Computed values

| compound | case | method | remark | result |
|---|---|---|---|---|
| V_O in a-In-Zn-O (In:Zn = 1:1) | 162-atom cell, configuration 6 | HISS + transition-state theory with r2SCAN prefactors | a learned potential made the glass; not checked against measurements | log10 of the defect diffusion coefficient in cm²/s for charge state +2 at 100 °C -19.5; log10 of the defect diffusion coefficient in cm²/s for charge state +2 at 200 °C -15.5; log10 of the defect diffusion coefficient in cm²/s for charge state +2 at 300 °C -12.9 |
| interstitial H in amorphous In-Ga-Zn oxide (In:Ga:Zn = 1:2:1) | 171-atom sample no. 6 | HSE06 (relaxed in HSE06) + transition-state theory with r2SCAN prefactors | a learned potential made the glass; the activation energy is too high, to judge by measurements | log10 of the defect diffusion coefficient in cm²/s at 200 °C, with the Fermi level at the CBM and trapping at charge -1 -11.4 |